* CuFeSe$_{2}$ (I$\bar{4}$2d, No. 122): r2SCAN DOS effective mass of electrons m$_{de}$ 2.16 m_e, lightest principal electron mass 1.71 m_e, effective electron mass m$_{n}$* in the direction of largest mass 1.97 m_e, energy separation to the next conduction band at the CBM 0.17 eV, DOS effective mass m$_{d}$* for holes 1.35 m_e, smallest principal effective mass of holes 0.67 m_e
* ordered Ta$_{0.5}$Nb$_{0.5}$SeCl (Pmn2$_{1}$, No. 31): r2SCAN DOS effective mass of electrons m$_{de}$ 2.09 m_e, lightest principal electron mass 0.75 m_e, effective electron mass m$_{n}$* in the direction of largest mass 0.85 m_e, energy separation to the next conduction band at the CBM 0.09 eV, DOS effective mass m$_{d}$* for holes 1.46 m_e, smallest principal effective mass of holes 0.50 m_e
* ordered SrMg$_{1.2}$Hg$_{0.8}$P$_{2}$ (C2/m, No. 12): r2SCAN DOS effective mass of electrons m$_{de}$ 0.69 m_e, lightest principal electron mass 0.17 m_e, effective electron mass m$_{n}$* in the direction of largest mass 1.69 m_e, energy separation to the next conduction band at the CBM 0.17 eV, DOS effective mass m$_{d}$* for holes 0.52 m_e, smallest principal effective mass of holes 0.20 m_e
* CsSb2Br7 (I4/mmm): r²SCAN+rVV10 DOS effective mass of electrons m$_{de}$ 0.87 m_e, lightest principal electron mass 0.14 m_e, effective electron mass m$_{n}$* in the direction of largest mass 12.63 m_e, energy separation to the next conduction band at the CBM 0.05 eV, DOS effective mass m$_{d}$* for holes 0.36 m_e, smallest principal effective mass of holes 0.06 m_e
* Mg$_{2}$RuH$_{6}$ (Fm$\bar{3}$m, No. 225): r2SCAN DOS effective mass of electrons m$_{de}$ 2.36 m_e, lightest principal electron mass 0.69 m_e, effective electron mass m$_{n}$* in the direction of largest mass 0.69 m_e, energy separation to the next conduction band at the CBM 2.45 eV, DOS effective mass m$_{d}$* for holes 37.38 m_e, smallest principal effective mass of holes 8.69 m_e
* LuOI (P4/nmm): r2SCAN DOS effective mass of electrons m$_{de}$ 4.73 m_e, lightest principal electron mass 1.54 m_e, effective electron mass m$_{n}$* in the direction of largest mass 5.14 m_e, energy separation to the next conduction band at the CBM 0.00 eV, DOS effective mass m$_{d}$* for holes 3.68 m_e, smallest principal effective mass of holes 0.47 m_e
* YSc2Se3Cl3 (P2/c): r²SCAN+rVV10 DOS effective mass of electrons m$_{de}$ 4.02 m_e, lightest principal electron mass 1.43 m_e, effective electron mass m$_{n}$* in the direction of largest mass 2.68 m_e, energy separation to the next conduction band at the CBM 0.03 eV, DOS effective mass m$_{d}$* for holes 1.49 m_e, smallest principal effective mass of holes 0.32 m_e
* MnBr$_{3}$ (P$\bar{1}$, No. 2): r²SCAN+rVV10 DOS effective mass of electrons m$_{de}$ 7.33 m_e, lightest principal electron mass 1.83 m_e, energy separation to the next conduction band at the CBM 1.78 eV, DOS effective mass m$_{d}$* for holes 13.46 m_e, smallest principal effective mass of holes 3.91 m_e, maximum eigenvalue of the hole effective-mass tensor 13.06 m_e